| compound | space group | case | method | frequency of the lowest Γ-point optical mode (negative values denote imaginary frequencies) [cm-1] |
|---|---|---|---|---|
| ordered Si0.5Ge0.5 | #166 | +3% strain applied along the [11-20] axis | GFN1-xTB (tight binding) | 69.34 |
| YScInN3 | P3m1 | +3.6% shear strain between [11-20] and [0001] | PET-OMat-S (machine-learned potential) | 90.69 |
| RbTlTe2 | P63/mmc | - | WC | 23.00 |
| ordered Sc0.5In0.5N | #166 | - | DFT-LDA | 135.8 |